Computed values

1. ordered Hf0.5Ti0.5S (#44): LAK (remark: doubtful: it includes the strain energy of another functional's geometry) mixing enthalpy with respect to P-6m2 TiS and P-6m2 HfS 7.404 meV per atom